formula, system, functional, remark, net growth per cycle of molybdenum at a deposition temperature of 100 °C [atoms/nm²], net growth per cycle of molybdenum at a deposition temperature of 300 °C [atoms/nm²], net growth per cycle of molybdenum at a deposition temperature of 400 °C [atoms/nm²]
"thermal-mode ALD Mo on Mo(321) (precursor: MoF₆, co-reactant: Al(CH₃)₃)", "doses: 10 Pa for 2 s then 100 Pa for 10 s, with 5 s purges", a mean-field microkinetic model on r2SCAN+rVV10//rev-vdW-DF2 (worse than guessing on published processes), "this model missed its lab check; every site acts as a step edge in the model; saturation is unsure, as dense layers rebuild the surface; no growth of Mo, with solid C favoured; that may be false, as this functional puts deposition too far uphill", 0.00, 0.00, 0.00